{"compound": "Mn4Rh3AuSb4", "space_group": "P-43m", "method": "SevenNet-l3i5 (machine-learned potential)", "transverse speed of sound in a polycrystal [km/s]": 1.615, "elastic Debye temperature [K]": 201.5}
{"compound": "Rh-Ni compound Rh4Ni", "space_group": "I4/m", "system": "(100) slab, 8.8-Å-thick slab", "method": "PBEsol", "surface energy [J/m²]": 3.0}
{"compound": "Mn-Co-Fe compound MnCo2Fe3", "space_group": "P-3m1", "method": "vdW-DF-C09", "density of states within about 0.4 eV of the Fermi level [states/eV per atom]": 1.161, "spin polarisation near the Fermi level [%]": 6.15, "largest spin moment on one atom [μB]": 2.550}
{"compound": "Ti2TaNbC3", "space_group": "R3m", "method": "BLYP", "calculated band gap [eV]": 0.0}
{"compound": "Ti4NbC3N2", "space_group": "R-3m", "system": "neutral C antisite on the N site, simulation box of 40 atoms", "method": "r2SCAN+SOC", "density of states within about 0.4 eV of the Fermi level [states/eV per atom]": 0.287}
{"compound": "CaMg2La", "space_group": "Fm-3m", "system": "neutral Mg-on-Ca antisite, 32-atom cell", "method": "HSE06", "density of states within about 0.4 eV of the Fermi level [states/eV per atom]": 0.654}
{"compound": "Ti-Ru-Ni-Al compound Ti3Ru3Ni2Al2", "space_group": "Amm2", "method": "r2SCAN", "energy of formation [eV per atom]": -0.7}
{"compound": "vanadium niobium oxide VNbO4", "space_group": "P2/c", "system": "(001) slab, 7.5-Å-thick slab", "method": "v2-sregTM", "electron affinity [eV]": 4.5}
{"compound": "bcc vanadium metal(111) surface", "system": "12.0-Å-thick slab", "lab value": "V (bcc, Im-3m): mean surface energy 2.5 J/m²", "method": "HSE12", "remark": "doubtful: it includes the strain energy of another functional's geometry", "surface energy [J/m²]": 2.8}
{"compound": "MgHgS2", "space_group": "Pmn21", "method": "PBEsol", "mean electron mass [electron masses]": 0.15}
{"compound": "indium gallium aluminum nitride In2GaAl5N8", "space_group": "Cm", "method": "GW (G₀W₀@PBE)", "calculated widest gap near the Fermi level [eV]": 2.964, "calculated gap between filled and empty levels [eV]": 2.964}
{"compound": "Zr3GeO8", "space_group": "I-42m", "system": "Pd-for-Zr substitution (4-fold site), 1/12 substitution", "method": "HSE06", "substitution energy [eV]": 11.3}
{"compound": "Ga4AlP3Sb2(010) surface", "space_group": "Cm", "system": "4.0-Å-thick slab", "method": "optPBE-vdW", "ionization potential [eV]": 5.4}
{"compound": "MgHfPt2Sb2", "space_group": "I-42d", "method": "PET-MAD-S 1.6 (machine-learned potential)", "remark": "without LO-TO splitting", "top optical phonon [cm⁻¹]": 230}
{"compound": "W-Mo-Ga compound WMo2Ga", "space_group": "P42/mmc", "method": "r2SCAN", "bulk modulus [GPa]": 255}
{"compound": "FrCrSe2", "space_group": "R-3m", "system": "(11-20) surface, 7.7 Å film", "method": "HISS", "largest spin moment on one atom [μB]": 3.358}
{"compound": "SrAuBi2", "space_group": "P4/nmm", "system": "(100) surface, 4.7 Å film", "method": "r2SCAN", "calculated band gap [eV]": 0.0}
{"compound": "Cu2HgSiSe2Te2", "space_group": "Fmm2", "system": "Ga-for-Hg substitution, 1/4 substitution", "method": "HSE06", "calculated gap between filled and empty levels [eV]": 0.000}
{"compound": "α-elemental tantalum", "system": "substitutional Co, 1/32 substitution", "method": "r2SCAN", "lattice constant a [Å]": 3.289, "mean distance from the doped site to its 8 nearest neighbours [Å]": 2.781, "change in volume per atom [%]": -1.381}
{"compound": "cesium nickel hydride Cs2NiH4", "space_group": "I4/mmm", "system": "(100) slab, 9.1-Å-thick slab", "method": "HSE06", "calculated smallest direct gap [eV]": 2.665}
{"compound": "silver selenide Ag5Se", "space_group": "P-62m", "system": "(10-10) slab, 13.1-Å-thick slab", "method": "r2SCAN", "surface energy [J/m²]": 0.6}
{"compound": "yttrium silver sulfide YAgS2", "space_group": "P-421m", "method": "LDA", "calculated band gap [eV]": 1.1}
{"compound": "bismuth gallium oxide BiGaO3", "space_group": "Pmc21", "method": "LDA", "remark": "doubtful: it includes the strain energy of another functional's geometry", "energy of formation [eV per atom]": -1.7}
{"compound": "Mg-Zn-Sn compound Mg3Zn2Sn", "space_group": "P4/mmm", "method": "PET-MAD-S 1.6 (machine-learned potential)", "lowest optical phonon at the zone centre (negative if imaginary) [cm⁻¹]": 42.72}